DFT results

[PET-OMAD-S (machine-learned potential)] Hg₂HfSe₄ (No. 82): GH = 11.04 GPa, VRH Young's modulus = 28.66 GPa, C11 = 34.90 GPa, C12 = 19.54 GPa, C13 = 18.49 GPa, C33 = 30.81 GPa